Computed values

ordered In₀.₆₂₅Ga₀.₃₇₅Se₀.₆₂₅S₀.₃₇₅ (P3m1), P replacing S (P(S)) (site 1 of 3), 1 out of 9 | rVV10 | theoretical gap between filled and empty levels 0.000 eV
In₃S₄ (I4₁/amd), Al replacing In (Al(In)) (4-fold site), 1 out of 12 | LDA (remark: doubtful: it includes the strain energy of another functional's geometry) | substitution energy -1.00 eV
Cs₄HgP₂ (R-3m), (11-20) facet, 12.2 Å thick film | PBEsol | surface energy 0.22 J/m²
Y2ZrPd9 (P4/mmm), neutral H interstitial, 24-atom cell | PBEsol | density of states within about 0.4 eV of the Fermi level 0.283 states/eV per atom
SnGeTe3 (Ima2), (010) surface, 12.6 Å film | PBEsol (remark: doubtful) | density of states within about 0.2 eV of the Fermi level 0.335 states/eV per atom
ordered Hf₀.₂Ti₀.₈C (R-3m) | r2SCAN | density of states within about 0.4 eV of the Fermi level 0.139 states/eV per atom
PtNi₃GeSi₃ (R3), neutral Pt vacancy (V(Pt)), supercell size: 32 atoms | LDA | density of states within about 0.4 eV of the Fermi level 0.422 states/eV per atom
Ru₄RhNi (P3m1) | PET-OMat-S (machine-learned potential) (remark: without LO-TO splitting) | top optical phonon 266 cm⁻¹